First-principles data

Task: estimate the r2SCAN on r2SCAN+rVV10 geometries result for a C atom (in C10H25HfN2O; bonded to 3 H and N; C-N 1.45 Å) of the adsorbed product of the step O-Hf(NEtMe)3* + tBuOH → O-Hf(NEtMe)2(OtBu)* + HNEtMe (earlier: Hf(NEtMe)4 binds at O-H and loses NEtMe as HNEtMe) on α-cristobalite SiO2(101) surface with 4.9 single silanol groups per nm² (coverage 0.61 per nm²) (remark: the product may have lower forms).
Answer: Bader atomic charge q(C) in the electronic ground state 0.39 e, atoms-in-molecules (AIM) charge on C with the core vacancy present and its charge counted -0.76 e and ΔN_Bader of the adsorbate (core-hole state minus ground state, overestimates charge transfer) 0.08

Q: What does r2SCAN on r2SCAN+rVV10 geometries give for a C atom (bonded to 2 H, O and C; one of 4 alike) of intact adsorbed Si(OEt)4 on adsorbate-free Mo(110) (coverage 0.89 per nm²) (remark: partly dissociated, with a bond stretched by over 18%)?
A: The Bader atomic charge q(C) in the electronic ground state is 0.48 e, the atoms-in-molecules (AIM) charge on C with the core vacancy present and its charge counted is -0.62 e, the ΔN_Bader of the adsorbate (core-hole state minus ground state, overestimates charge transfer) is 0.56 and the difference between the highest and lowest initial-state C 1s shifts of like atoms is 0.19 eV.

Task: estimate the r2SCAN on r2SCAN+rVV10 geometries result for a C atom (bonded to 3 H and C; one of 2 alike) of intact adsorbed AlMe2(OiPr) on adsorbate-free Ru(0001) (coverage 0.99 per nm²) (remark: at best metastable, as a reacted form is lower).
Answer: Bader atomic charge q(C) in the electronic ground state 0.07 e, atoms-in-molecules (AIM) charge on C with the core vacancy present and its charge counted -1.10 e, ΔN_Bader of the adsorbate (core-hole state minus ground state, overestimates charge transfer) 0.43 and difference between the highest and lowest initial-state C 1s shifts of like atoms 0.16 eV

Task: estimate the r2SCAN on r2SCAN+rVV10 geometries result for a C atom (bonded to O and 2 C; C-O 1.27 Å, C-C 1.39 to 1.54 Å) of intact adsorbed hexafluoroacetylacetone (enol) on OH-terminated amorphous Al2O3 (7.2 OH nm⁻²) (coverage 0.90 per nm²) (remark: one small patch, and a learned potential made the glass; the surface is metastable, as it has a lower form).
Answer: Bader atomic charge q(C) in the electronic ground state 0.77 e

Task: estimate the r2SCAN on r2SCAN+rVV10 geometries result for a C atom (bonded to 2 H, N and C, and to Hf of the surface) of intact adsorbed Hf(NEtMe)4 on bare m-HfO2(-111) surface (coverage 0.76 per nm²).
Answer: Bader atomic charge q(C) in the electronic ground state 0.33 e, atoms-in-molecules (AIM) charge on C with the core vacancy present and its charge counted -0.75 e and ΔN_Bader of the adsorbate (core-hole state minus ground state, overestimates charge transfer) 0.17

Task: estimate the r2SCAN on r2SCAN+rVV10 geometries result for a C atom (in C3H9Si; bonded to 3 H and Si; one of 3 alike) of the adsorbed product of the step SiMe3Cl → SiMe3* + Cl* on clean Si(100)-p(2×2) with buckled dimers (coverage 0.85 per nm²) (remark: the product may have lower forms).
Answer: Bader atomic charge q(C) in the electronic ground state -0.75 e, atoms-in-molecules (AIM) charge on C with the core vacancy present and its charge counted -1.40 e, ΔN_Bader of the adsorbate (core-hole state minus ground state, overestimates charge transfer) 0.58 and difference between the highest and lowest initial-state C 1s shifts of like atoms 0.14 eV